Calculated properties

crystal & space group & case & theory & remark & result \\
\hline
Nb$_2$C & No. 227 & - & RPBE & - & density of states within about 0.4 eV of the Fermi energy 0.723 states/eV per atom \\
Ag$_3$Na$_3$O$_2$I$_2$ & No. 115 & (001) plane strained biaxially by -2% & MACE-MPA-0 (machine-learned potential) & - & elastic strain energy 2.962 meV per atom; average of the two in-plane principal stresses (tension taken as positive) -1.160 GPa \\
W$_4$S$_3$Se$_5$ & No. 6 & shear strain of +3.6% between the [010] and [001] directions & MACE-MPA-0+D3(BJ) (machine-learned potential) & - & elastic strain energy 1.168 meV per atom; shear stress component 0.507 GPa \\
AlScYN$_3$ & No. 44 & 4 GPa & BLYP & - & directionally averaged hole effective mass (harmonic mean) 0.403 m0 \\
AuPtFe$_6$ & No. 123 & - & vdW-DF-cx & - & density of states within about 0.2 eV of the Fermi energy 0.996 states/eV per atom; spin polarisation in the vicinity of the Fermi level -62.68 %; max. atomic spin moment m$_s$ 2.625 Bohr magnetons \\
delta-TiN & - & uniaxial strain ε = -2.4% along [111] & GFN1-xTB (tight binding) & - & lowest zone-center optical phonon frequency (negative if imaginary) 292.7 cm^-1 \\
Zn$_3$MgS$_3$Se & No. 6 & - & revPBE & - & directionally averaged hole effective mass (harmonic mean) 0.430 m0 \\
Ti$_8$C$_5$ & No. 166 & 16 GPa & PBE & - & density of states within about 0.4 eV of the Fermi energy 0.476 states/eV per atom \\
NbZrN$_2$ & No. 187 & uniaxial strain ε = +3% along [11$\bar{2}$0] & PBE & - & lowest zone-center optical phonon frequency (negative if imaginary) 139.3 cm^-1 \\
In$_3$BiO$_6$ & No. 146 & - & RPBE & - & directionally averaged hole effective mass (harmonic mean) 2.401 m0 \\
Zn$_2$MgO$_3$ & No. 186 & constrained to the CdZn$_2$O$_3$ lattice & r2SCAN & - & Hill-averaged shear modulus G$_H$ 50.89 GPa; Young's modulus E in the Hill approximation 127.4 GPa; C11 162.7 GPa; C12 59.71 GPa; C13 39.88 GPa \\
AlB$_3$N$_4$ & No. 25 & 4.5 GPa & vdW-DF-C09 & doubtful & directionally averaged hole effective mass (harmonic mean) 1.182 m0 \\